First-principles data

According to MACE-MPA-0 (machine-learned potential), MnCo5Pd2 in P3m1 has a formation enthalpy of 0.1 eV atom⁻¹. According to PET-MAD-S 1.6 (machine-learned potential), Tl2ZnZrS4 in C2/m (+2% biaxial strain in the (001) plane) has a cell volume per atom of 24 Å^3/atom. According to PBE0@PBE, a two-dimensional structure of ZrS2 (uniaxial strain of -0.75% parallel to the shortest primitive vector) has a calculated direct gap Eg,dir of 3.477 eV. At the PBEsol level, Na3Sb in P6_3/mmc, no. 194 (same cell size and shape as Na3As) shows a min. optical phonon freq. at Γ (imag. as negative) of 47.58 cm⁻¹. At the PBEsol level, WSO6 in P42_12, no. 90 shows a formation enthalpy of -1.2 eV atom⁻¹. According to PBE, Pb3Hg2Te5 in C2/m, no. 12 (-1.2% isotropic strain within the (100) plane) has a N(E) within ~0.2 eV of EF of 0.276 states/eV per atom. According to WC, Mg3ZnO4 in Pm-3m (+2.25% shear strain between [001] and [110]) has an effective mass of electrons of 0.28 mₑ. According to MACE-MPA-0+D3(BJ) (machine-learned potential), InAlPSb in R3m, no. 160 (+1% [11-20] uniaxial strain) (remark: without LO-TO splitting) has a highest optical phonon frequency at Γ of 426 cm⁻¹.